[PBEsol] In4GaBP3As3 (Cm): mixing energy relative to In4Ga2P3As3 and In4B2P3As3 in the Cm structure = 5.995 meV atom⁻¹